Calculated properties

At the ωB97M-V//r2SCAN+rVV10 level, dicarbonyl(cyclopentadienyl)(ethyl)ruthenium adsorbed on a full inhibitor layer of (dimethylamino)trimethylsilane (bound by SiMe3(NMe2) + H* → SiC3H9* + C2H7N; 2.8 per nm²), less one molecule per cell, on amorphous SiO2 with 4.1 OH per nm² (1.45 nm² cell) (remark: not checked against measurements; one patch of a glass that a learned potential made; the slab has a lower form) shows a ΔE_ads for the molecularly adsorbed state (negative = stable) of -0.77 eV.
At the HSE06 ΔSCF on r2SCAN+rVV10 geometries level, an N atom (in C9H24HfN3; bonded to 2 C and Hf, and to Zr of the surface; one of 2 alike) of the adsorbed product of the step Hf(NEtMe)4 → Hf(NEtMe)3* + NEtMe* on bare, unpassivated (-111) surface of the monoclinic polymorph of ZrO2 (adsorbed at an areal density of 0.75/nm²) (remark: its lab check passed, but had no case like this; the product may have lower forms) shows a N 1s binding energy (referenced to the vacuum level of the adsorbate-free surface, calibrated to one measured line) of 403.02 eV.
At the DFT-r2SCAN level, Ti:Hf0.5Zr0.5O2 in the antipolar Pbca phase, 9.38 cation% Ti (0 GPa, Zr15Hf14Ti3O64 quasirandom supercell, single configuration) (remark: not checked against measurements) shows a total energy difference with respect to the polar Pca2_1 polymorph of -3.0 meV per formula unit.
According to DD-r2SCAN, interstitial O in α-Al2O3 in R-3c (net spin 0 μB at charge 0 and 1 μB at charge -1) (remark: a lower electronic state was found; one charge is never the lowest (negative U); such values missed their lab check) has an energy released on relaxing charge state 0 from the equilibrium geometry of charge state -1 to its own of 3.42 eV, a dimensionless Huang–Rhys coupling constant S for the defect relaxing in charge state 0 from its charge -1 geometry of 52, an effective phonon energy ħΩ in charge state 0, along the 0/-1 configuration coordinate of 62 meV, an effective phonon energy ħΩ in charge state -1, along the 0/-1 configuration coordinate of 66 meV and an emission linewidth at 0 K for hole capture by the -1 charge state of 0.91 eV.
At the G0W0@r2SCAN + r2SCAN relaxation energies level, an interstitial tantalum atom in cubic BAs (remark: a lower state may be missing; spin-orbit coupling matters here, and is left out; less sure for a partly filled d or f shell; not converged with the cell's size; not checked against measurements) shows a (+/0) level relative to the valence band maximum of 1.05 eV and a (0/−) level relative to the valence band maximum of 1.70 eV.
At the rev-vdW-DF2 level, B_Al in the topmost plane of θ-CuAl2(001) (Al termination) (boron relaxes away from the ideal site) (remark: this method missed its lab check on pure metals; reference state: run without spin, though it may be magnetic) shows an energy change on moving the impurity to this site from an equivalent site 4.7 Å below the surface of -0.61 eV.
At the optB88-vdW//rev-vdW-DF2 level, the reaction CH3C(CH)O* → CH3C(C)O* + H* on Al-terminated RuAl(100) (remark: not checked against measurements) shows a reaction energy with each species adsorbed separately of 0.37 eV.
At the r2SCAN + T-matrix and Boltzmann transport level, Pt on Ge's site in diamond-cubic Ge in Fd-3m (neutral) (remark: this method missed its lab check; rough, as its electronic state depends on the k-points) shows a lattice heat conductivity for 1 × 10¹⁷ defects per cubic centimetre at room temperature of 58.6 W/m-K, a κ_L at room temperature with 1 × 10¹⁸ defects/cm³ of 52.8 W/m-K, a lattice thermal conductivity κ_l (300 K, 1e19 defects/cm³) of 38.2 W/m-K, a lattice contribution to the thermal conductivity at room temperature with 1 × 10²⁰ defects per cm³ of 16.8 W/m-K and a κ_ph (T = 300 K, n_def = 1 × 10²¹ cm⁻³) of 3.95 W/m-K.
According to PBEsol + Boltzmann transport with a constant mean free path, Lu3Os in No. 62 (r2SCAN-relaxed structure, c < a < b) (remark: the same calculation in r2SCAN missed its lab check) has a Hall carrier density at 295 K from the absolute value of the average Hall coefficient of 0.962 ×10²² cm⁻³ and a Hall mobility per nanometre of carrier mean free path (T = 295 K) of 2.00 cm² V⁻¹ s⁻¹.
According to scalar-relativistic r2SCAN, an isolated neutral Y–Os atom pair (lowest electronic state found, interaction energy divided by the bare nuclear Coulomb repulsion) (remark: not checked against measurements) has a screening function φ(0.35 Å) of 0.0820, a screening function φ(0.4 Å) of 0.0644, a screening function φ(0.45 Å) of 0.0509, a screening function φ(0.5 Å) of 0.0400, a screening function φ(0.6 Å) of 0.0254 and a screening function φ(0.7 Å) of 0.0170.
At the harmonic transition-state theory on RPBE//rev-vdW-DF2 level, the CHCCHCCH + O → CHCCHCC + OH reaction with all species adsorbed on Ru(0001) shows a log10 of the forward reaction rate per site in s⁻¹ at unit coverages and 200 °C of -4.9, a log10 of the forward reaction rate per site in s⁻¹ at unit coverages and 300 °C of -1.7, a log10 of the forward reaction rate per site in s⁻¹ at unit coverages and 400 °C of 0.5 and a log10(k_rev/s⁻¹) at 300 °C, per site at unit coverages of 4.6.
According to r2SCAN + spin-orbit coupling + Boltzmann transport with a constant mean free path, V3CAs in Cmcm (r2SCAN structure, axes a < c < b) (remark: not checked against measurements) has a transverse ordinary magnetoresistance Δρ/ρ_0 (three-axis mean, B × mean free path = 100 T·nm) of 3.1 %, a transverse ordinary magnetoresistance Δρ/ρ_0 (three-axis mean, B × mean free path = 1000 T·nm) of 58 %, an orbital Δρ_∥/ρ_0 averaged over three axes at Bℓ = 100 T·nm of 0.96 % and an orbital Δρ_∥/ρ_0 averaged over three axes at Bℓ = 1000 T·nm of 15 %.
According to r2SCAN + Boltzmann transport with a constant mean free path, Ba3Ge5 in No. 63 (r²SCAN geometry, b < a < c setting) (remark: this method missed its lab check; the bands' parts of the mean Hall coefficient nearly cancel, so unequal scattering could change even its sign) has a Hall carrier density at 295 K from the absolute value of the average Hall coefficient of 2.78 ×10²² cm⁻³ and a Hall mobility per nanometre of carrier mean free path (T = 295 K) of 0.613 cm² V⁻¹ s⁻¹.
According to r2SCAN+rVV10, tricarbonyl(trimethylenemethane)ruthenium adsorbed on a full inhibitor layer of 3-hexyne (bound by hexyne → C6H9* + ½ H2; 3.4 per nm²), less one molecule per cell, on bare (0001) face of cobalt (supercell area of 1.47 nm²) (remark: not checked against measurements; the reference layer relaxed to a lower form) has a ΔE_ads for the molecularly adsorbed state (negative = stable) of -0.82 eV.
At the r2SCAN+rVV10 level, adsorbed HCHO on β-Si3N4(0001) with surface densities of 6.0 nm⁻² NH2 and 6.0 nm⁻² NH (non-dissociative adsorption, θ = 0.67 nm⁻²) (remark: at best metastable, as a reacted form is lower in r2SCAN+rVV10) shows a sum of the net atomic Bader charges over the adsorbate of -0.06 e and an adsorption-induced vacuum level shift of 0.36 eV.
According to one-shot HSE06 on r2SCAN+rVV10 orbitals and geometries, a free-standing (112) film of 8 cation layers cut from tetragonal (P42/nmc) HfO2 (indexed on a 3.6 × 3.6 × 5.2 Å cell, with 3 HF taken up on each face per 36 Å² cell) (remark: not checked against measurements) has a bulk energy difference ΔE, parent phase minus monoclinic (P21/c) phase of 155.5 meV per cation.
At the transition-state theory on rev-vdW-DF2//r2SCAN+rVV10 level, (2,4-dimethylpentadienyl)(ethylcyclopentadienyl)ruthenium adsorbed on a full inhibitor layer of acetylacetone (enol) (bound by Hacac → C5H7O2* + ½ H2; 3.4 per nm²), less one molecule per cell, on bare TiN(100) (1.78 nm² cell, gas at 10 Pa) (remark: not checked against measurements; its electronic state is in doubt; with estimated vibrations) shows a log10(equilibrium coverage) of the molecularly adsorbed species at 250 °C, as a fraction of sites and with reactions neglected of -11.1.
At the DFT-r2SCAN level, a Si dangling bond (backed by three Si, a centre of the Pb family) near the interface of Si(110) under nitrided SiO2 (0.8 Å into the Si from interface 1, Fermi level at the VBM of Si, against H2 molecules) (remark: one site in one model; not checked against measurements) shows a formation energy relative to the H-passivated site (q = +1) of 1.20 eV, a formation energy relative to the H-passivated site (q = 0) of 1.09 eV and a formation energy relative to the H-passivated site (q = -1) of 1.79 eV.
At the transition-state theory on PBEsol level, a single Cu adatom at an A step (with a square microfacet), with Ti in every second site of its edge, of Cu(111) (remark: the same calculation in r2SCAN+rVV10 missed its lab check on barriers; the added element's arrangement is assumed; only a scale, as the barrier is under 3 kT) shows a terrace diffusion hop rate per path at 25 °C of 3.1e+11 s⁻¹, a terrace diffusion hop rate per path at 100 °C of 4.6e+11 s⁻¹, a terrace diffusion hop rate per path at 250 °C of 7e+11 s⁻¹ and a terrace diffusion hop rate per path at 400 °C of 8.9e+11 s⁻¹.
According to r2SCAN + T-matrix and Boltzmann transport, sulfur incorporated on the nitrogen sublattice in hexagonal GaN (+1 charge state, 1 × 10²⁰ defects per cm³, excluding phonon scattering by free carriers) (remark: this method missed its lab check on dopants that give free carriers; the defect's scattering is probably a little low) has a mean defect scattering rate of 1 THz phonons of 0.019 ns⁻¹, a mean defect scattering rate of 1.5 THz phonons of 0.12 ns⁻¹, a mean defect scattering rate of 2 THz phonons of 0.49 ns⁻¹, a mean defect scattering rate of 3 THz phonons of 6.6 ns⁻¹, a mean defect scattering rate of 4 THz phonons of 76 ns⁻¹ and a mean defect scattering rate of 6 THz phonons of 39 ns⁻¹.
At the r2SCAN + Boltzmann transport with a constant mean free path level, LaCuSb2 in No. 129 (relaxed using the r2SCAN functional) (remark: not checked against measurements; without dispersion, so weakly bound layers or chains may lie too far apart) shows a transverse ordinary magnetoresistance Δρ/ρ_0 (three-axis mean, B × mean free path = 100 T·nm) of 1.9 %, a transverse ordinary magnetoresistance Δρ/ρ_0 (three-axis mean, B × mean free path = 1000 T·nm) of 63 %, an orbital Δρ_∥/ρ_0 averaged over three axes at Bℓ = 100 T·nm of 1.1 % and an orbital Δρ_∥/ρ_0 averaged over three axes at Bℓ = 1000 T·nm of 21 %.
At the r2SCAN+rVV10//rev-vdW-DF2 level, the dissociation of adsorbed N2 into 2 N adatoms on Mo(110) with NH preadsorbed at 12.5 nm⁻² (A = 1.12 nm²) (remark: the same calculation in rev-vdW-DF2 missed its lab check on clean surfaces' barriers; the layer rearranges into a higher form than its reference, and a lower one may exist) shows a barrier height from the adsorbed reactant to the transition state of 1.09 eV, a reverse E_a relative to isolated adsorbed products of 3.09 eV, an apparent activation energy relative to the gas-phase reactant of 0.46 eV and a ΔE_a,app (covered − clean), with gas-phase reference states of 1.57 eV.
At the HISS level, H_i in a-In-Ga-Zn-O (In:Ga:Zn = 5:1:6) (model 1 (162 atoms/cell), Fermi level at E_C, reservoir ½H2) (remark: a learned potential made the glass; the activation energy is too high, to judge by measurements; the highest saddle's energy is only estimated) shows a sum of the lowest formation energy and the long-range migration barrier, charge +1 of 0.32 eV.
At the ωB97M-V//ωB97X-D3(BJ) level, the gas-phase ion-pair formation e⁻ + CoCp(CNMe) → Co(CNMe)⁺ + Cp⁻ + e⁻ (CNMe: methyl isocyanide) (remark: not checked against measurements) shows a minimum energy thermochemically required for the reaction at 0 K of 7.51 eV.